Crystal	Symmetry	Case	Method	Remark	Result
interstitial H near the interface of SiO2 on the polar faces of GaN	-	1.6 Å into the amorphous SiO2 from interface 1, the Ga face, (0001), of GaN against SiO2, bonded to 1 O at charge +1, bonded to 1 Ga at charge -1	TASK	one site in one model; the same calculation in HSE06 missed its lab check	(+1/-1) charge transition level above the VBM of GaN 1.77 eV
gas-phase ligand transfer Cu(acac)2 + BCl3 -> Cu(acac)Cl + BCl2OC(CH3)(CHC(CH3)(O))	-	acac: acetylacetonate	PW6B95-D3(BJ)//ωB97X-D3(BJ)	not checked against measurements	reaction enthalpy ΔHr (298 K) -77.5 kJ/mol
individual Si atom on an uncovered TaC(100) substrate	-	-	r2SCAN+rVV10	this method missed its lab check on barriers	hopping diffusion barrier E_hop along the lowest-barrier direction 0.656 eV
amorphous MgSiO3	-	reaction Mg-O + NH3 → Mg-NH2 + H-O of one molecule with one Mg-O bond, at one 1.88 Å bond picked for a low product, with the attacked Mg bonded to 4 O, and the leaving O to 1 Si and 2 Mg at angles of 118° and 119° to the bond	PBE0-D3(BJ) on r2SCAN+rVV10 geometries	barely checked against measurements; a learned potential made the glass; other bonds change too; probably about 0.2 eV too low, to judge by coupled cluster on molecules; the search is unsure in glasses with a metal; the attacked bond doesn't fully break	saddle-point energy (isolated molecule + pristine glass taken as zero) 1.05 eV; barrier to reaction from the molecule's energetically most favourable state beside the bond 2.25 eV
H/TiN(100) at a coverage of 11.2 atoms/nm² on the initially bare surface	-	recoil ejection of TiH from the surface, collective outward surface-normal kick of TiH, 4 Ti-N and 1 Ti-H substrate bonds, Ti 2.67 Å below the highest atom, 0.71 nm² cell, 0 K	RPBE on r2SCAN geometries	not checked against measurements	frozen-fragment dissociation energy for loss of neutral TiH 7.28 eV
hexagonal GeO2	-	Y–Si defect pair (Y_Ge–Si_Ge), charge 0, spin 1/2, about C1 symmetry, nucleus: Ge with 4 O at 1.73 to 1.74 Å, 4.42 Å from the atom with the most spin	hybrid DFT (HSE06)	a lower, rearranged state exists; the isotropic part lacks core polarization	⁷³Ge Fermi contact hyperfine interaction 0.75 MHz; ⁷³Ge dipolar hyperfine constant T (A∥ = a_iso + 2T) -0.02 MHz
gas-phase oxidative addition Rh(C2H4)(acac) + N2H4 → Rh(C2H4)(acac)(NH2)2	-	acac: acetylacetonate	ωB97M-V//ωB97X-D3(BJ)	this method missed its lab check on activation energies; spin-contaminated	activation enthalpy ΔH‡ at 298 K for the singlet pathway from isolated reactants 52.9 kJ/mol
polar orthorhombic (Pca21) HfO2 with Ba on 6.25% of the cation sites and Nb on 12.5% of the cation sites	-	stress-free, one quasi-random Hf26Nb4Ba2O64 cell	DFT-PBEsol	not checked against measurements	Hill-averaged bulk modulus 182 GPa; Hill average of the shear modulus, μH 94 GPa
orthorhombic ZrSi2	Cmcm, no. 63	C at a vacancy trap on the Si sublattice, the lowest of the inequivalent Si sites, C next to 2 Si, including the vacancy's formation, C taken from diamond, removed Si referred to the pure element	PBEsol on rescaled r2SCAN geometries	not checked against measurements	solution energy E_sol excluding zero-point energy 2.31 eV
excess Pd atom in non-crystalline InGaZnO4	-	EF at midgap	DFT (r2SCAN)	not checked against measurements; a learned potential made the glass	charge state with the lowest formation energy 2 e
cubic diamond (C)	-	Be–vacancy pair (Va_C–Be_C), charge +1, spin 1/2, about Cs symmetry, nucleus: C with 3 C at 1.50 to 1.51 Å and 1 Be at 2.03 Å, with the most spin	DD-PBE0 on HSE06 geometries	may not be the lowest state of this charge	carbon-13 contact hyperfine coupling 68.0 MHz; ¹³C anisotropic hyperfine parameter b (A∥ = a + 2b) 28.2 MHz; spin density integrated over the atom's Voronoi cell 0.252 electrons
hexagonal TiB2	P6/mmm, no. 191	Ge substituting for Ti (Ge_Ti), chemical-potential range limited by precipitation of the pure elements or by vacancies forming spontaneously, without other compounds as competing phases	DFT (r2SCAN)	not checked against measurements; may not be converged with the cell's size	solution energy of Ge under Ti-rich conditions, relative to bulk Ge 7.58 eV; solution energy of Ge under B-rich conditions, relative to bulk Ge 4.22 eV
V_Ga decorated with H near the a-HfO2/a-InGaZnO4 interface	-	within non-crystalline InGaZnO4, 1.0 Å from interface no. 1	DFT (r2SCAN)	one site in one model; the glass itself may hold the carrier; includes a wider rearrangement of the stack; an unsure charge correction; a broken-symmetry spin state; its depth differs with its charge; the same calculation in HSE06 missed its lab check	+4/+1 CTL referenced to the VBM of amorphous InGaZnO4 0.42 eV
InN(0001) with co-adsorbed H on surrounding sites	-	reaction H2O(g) + CH3* → OH* + CH4(g) (exchange with a surface group; the molecule's H atom bonds to the surface group's C atom, and the rest of the molecule stays on the surface) at a surface In atom, θ_H = 0.75 ML, neighbouring In site occupied by H, cell area 1.30 nm²	transition-state theory on ωB97M-V//r2SCAN+rVV10	not checked against measurements	log10(rate/s⁻¹) per free site from the gas at 1 Torr, 400 °C 3.9; log10(rate/s⁻¹) per free site from the gas at 1 Torr, 550 °C 3.6; log10(rate/s⁻¹) per free site from the gas at 1 Torr, 700 °C 3.4; log10 k_ads→TS (k in s⁻¹) at 400 °C 6.4; log10 k_ads→TS (k in s⁻¹) at 550 °C 7.5; log10 k_ads→TS (k in s⁻¹) at 700 °C 8.2
cubic Ga3AlP4	P-43m, no. 215	Ca substituting for Ga (Ca_Ga), ordered alloy, chemical potentials referenced to the elemental phases	hybrid DFT (HSE06)	not checked against measurements	defect formation energy E^f for a mid-gap Fermi level 0.79 eV; ground-state defect charge for EF − EV = Eg/2 -1 e; formation energy at the VBM for charge state 0 1.67 eV; formation energy at the VBM for charge state -1 1.94 eV
bare β-Si3N4(0001)	-	C atom (bonded to F and 2 C, and to N of the surface) of intact adsorbed hexafluorobutadiene, coverage 0.67 per nm²	HSE06 ΔSCF on r2SCAN+rVV10 geometries	its lab check passed, but had no case like this; the surface is metastable, as it has a lower form; at best metastable, as a reacted form is lower	EB(C 1s) (adsorbate-free surface E_vac = 0, calibrated to one experimental line) 295.07 eV
Si_Hf near the o-phase Hf0.5Zr0.5O2(100)/amorphous SiO2 heterointerface	-	interface 1, 6.3 Å deep in orthorhombic Hf0.5Zr0.5O2, O coordination 7	hybrid DFT (HSE06)	one site in one model; a metastable level; this method missed its lab check	0/-1 CTL referenced to the VBM of amorphous SiO2 5.77 eV; (0/-1) charge transition level below the CBM of amorphous SiO2 1.70 eV; (-1/-2) charge transition level above the VBM of orthorhombic Hf0.5Zr0.5O2 4.91 eV; thermodynamic (-1/-2) charge-state transition level below the CB minimum of orthorhombic-phase Hf0.5Zr0.5O2 0.66 eV; -1/-2 CTL referenced to the VBM of amorphous SiO2 5.56 eV; (-1/-2) charge transition level below the CBM of amorphous SiO2 1.91 eV
the gas-phase ligand exchange RuHF4 + SiH4 → RuH2F3 + SiH3F	-	-	ωB97X-D3(BJ)	-	entropy of activation ΔS‡ at 298 K and 1 bar for the quartet path, measured from the separated reactants -131.6 J/(mol K); ΔZPE‡, quartet, vs. separated reactants 4.6 kJ/mol
wurtzite SrO with 1 Be for Sr in 16 formula units	-	stress-free, space group P1	HSE06 on r2SCAN+rVV10 geometries	not checked against measurements; the wurtzite cell's phonons weren't tested	theoretical band gap 4.0 eV
H atom transfer from adsorbed COH to the Al-terminated Ni2Al3(10-11) surface, leaving CO*	-	-	harmonic transition-state theory on rev-vdW-DF2	this method missed its lab check on barriers	log10 of the rate constant of the forward reaction in s⁻¹ at 200 °C 0.3; log10 of the rate constant of the forward reaction in s⁻¹ at 300 °C 2.4; log10 of the rate constant of the forward reaction in s⁻¹ at 400 °C 3.8; lg(k_rev/s⁻¹) at 300 °C, site-normalised, unit coverages -3.3
ZrO2:(Ga,V) in the polar Pca2₁ phase, on 3.12% and 3.12% of cation sites respectively	-	stress-free cell, one SQS of composition Zr30GaVO64, uniform +P to -P reversal, polar ↔ spacer layers	DFT (LDA)	the same calculation in r2SCAN+rVV10 missed its lab check; real films switch at far lower fields	intrinsic coercive field for forward switching, from the steepest slope of the energy path 6.7 MV/cm; homogeneous-switching coercive field from the path's steepest slope, backward 6.2 MV/cm
m-HfO2	-	vacancy–Zr defect pair (Va_O–Zr_Hf), charge +1, spin 1/2, on the O site with 3 Hf at a mean 2.08 Å, about C1 symmetry, nucleus: O with 4 Hf at 2.10 to 2.29 Å, 6.01 Å from the atom with the most spin	r2SCAN on HSE06 geometries	-	electric quadrupole interaction constant eQV_zz/h of O-17 -1.01 MHz; spin density integrated over the atom's Voronoi cell 0.011 electrons
clean (100) facet of MgO	-	ordered monolayer of the sulfonic acid C8H18O3S (R-SO3H → RSO3* + H*, R = octyl, H* on a surface anion), 2-molecule cell, 4.55 molecules/nm²	rev-vdW-DF2	this kind of calculation missed its lab check	z_max(molecules) − z_max(uncoated surface), excluding H atoms 11.2 angstrom
amorphous In-Ga-Zn oxide (In:Ga:Zn = 3:2:1)	-	O atom (bonded to 2 In and 1 Ga at 1.81 to 2.13 Å), defect-free, quenched sample 4	DFT (r2SCAN)	such values missed their lab check; a learned potential made the glass	NQCC C_Q for ¹⁷O 5.39 MHz; quadrupole asymmetry parameter η 0.77
Se-doped SnO2 (P42/mnm, 3.12% of O sites substituted, 1.7×10²¹ cm⁻³)	-	periodic neutral dopants, r2SCAN lattice of the undoped material, dopant site symmetry m, SOC not included	HSE06 on r2SCAN geometries	not checked against measurements; another form is close in energy, and other methods may prefer it	theoretical lowest in-gap IB mean energy, E − E_VBM 0.59 eV; theoretical low-energy edge of the first impurity band in the forbidden gap, referenced to the valence band edge 0.48 eV; theoretical top of the lowest impurity band in the gap above the valence band edge 0.66 eV; filling of the lowest impurity band in the gap 100 %; Se contribution to the lowest impurity band within the band gap 27 %; Se-neighbor share of the lowest in-gap impurity band 11 %
adsorbate-free Au(111)	-	reaction N2H4 → NHNH2* + H* (dissociative adsorption), 1.16 nm² supercell	transition-state theory on rev-vdW-DF2//r2SCAN+rVV10	r2SCAN+rVV10 missed its lab check on barriers	log10(rate/s⁻¹) per free site from the gas at 1 Torr, 100 °C -6.7; log10(rate/s⁻¹) per free site from the gas at 1 Torr, 200 °C -4.7; log10(rate/s⁻¹) per free site from the gas at 1 Torr, 300 °C -3.3; log10(rate/s⁻¹) per free site from the gas at 1 Torr, 400 °C -2.3; log10 k_ads→TS (k in s⁻¹) at 100 °C -5.2; log10 k_ads→TS (k in s⁻¹) at 200 °C -1.3
rock-salt PbS	-	Pt substituting for Pb (Pt_Pb)	hybrid DFT (HSE06)	-	nearest-neighbour distance dNN of Pt (neighbour: S), charge +2 2.43 angstrom; Pt off-site displacement, q = +2 0.01 angstrom; nearest-neighbour distance dNN of Pt (neighbour: S), charge 0 2.39 angstrom; Pt off-site displacement, q = 0 0.01 angstrom; nearest-neighbour distance dNN of Pt (neighbour: S), charge -2 2.29 angstrom; Pt off-site displacement, q = -2 1.74 angstrom
HfZrO4	Pc, no. 7	Y–Al defect pair (Y_Hf–Al_Zr), polar orthorhombic phase, Hf and Zr in alternate (001) planes, charge -1, spin 1/2, about C1 symmetry, nucleus: Zr with 7 O at 2.03 to 2.31 Å, 4.67 Å from the atom with the most spin	r2SCAN on HSE06 geometries	this charge is never the stable one	CQ(⁹¹Zr) 24.2 MHz; spin density integrated over the atom's Voronoi cell 0.001 electrons
C_i in the interfacial region of Si4O5N2 on Si(001)	-	0.7 Å into the Si from interface 2, bonded to 1 H + 3 Si at charge +2, bonded to 3 Si at charge -2	HISS	one site in one model; includes a wider rearrangement of the stack; its rebonding leaves an atom further out short of a bond; not converged with the cell's size; the same calculation in HSE06 missed its lab check	effective correlation energy U_eff at charge state -1 0.33 eV
hafnon (HfSiO4)	-	vacancy–Ti defect pair (Va_Si–Ti_Hf), charge -3, spin 1/2, about Cs symmetry, nucleus: O with 2 Hf at 1.92 to 1.97 Å, 2.6 Å from the atom with the most spin	hybrid DFT (HSE06)	-	p contribution to the site's PAW-sphere spin magnetisation 0.015 electrons
initially bare α-quartz SiO2(0001), closed by siloxane bridges, after replacing 0.7 O per nm² by S	-	reaction O(surface) + 1/2 S2(g) → S(surface) + 1/2 O2(g), 1.44 nm² cell	r2SCAN+rVV10	not checked against measurements	coverage-averaged reaction energy, 0 → this coverage 3.33 eV
amorphous In-Ga-Zn oxide (In:Ga:Zn = 1:2:1)	-	Ga atom (bonded to 4 O; 3.61 Å from the defect) at an O vacancy holding two H (charge +2; as one H on metal and a hydroxyl; the missing O was bonded to 1 In, 1 Ga and 1 Zn; nearest metals Zn at 1.9 Å, Ga at 2.1 Å, In at 2.9 Å, Ga at 3.3 Å and Ga at 3.3 Å)	LAK on r2SCAN geometries	such values missed their lab check; a learned potential made the glass; the sign means little, as η is near 1	nuclear quadrupole coupling constant C_Q of ⁷¹Ga 7.7 MHz